DFT results

crystal	case	functional	remark	quadrupole coupling C_Q of ¹⁷O [MHz]	field-gradient asymmetry η
amorphous InGaZnO4 (cooled at 3 K/ps)	O atom (of a hydroxyl; neighbours Ga at 1.87 Å (which has 4 O), Zn at 2.01 Å (4 O); H at 0.969 Å; 0.97 Å from the defect) at interstitial H (charge -1; as a hydroxyl; nearest metals Ga at 2.4 Å, Zn at 2.5 Å, Zn at 2.9 Å, Zn at 2.9 Å and Ga at 3.1 Å)	DFT (r2SCAN)	such values missed their lab check; a learned potential made the glass; metals trap two of the electrons, and in HSE06 such forms are almost never as stable as charge +1	-7.03	0.75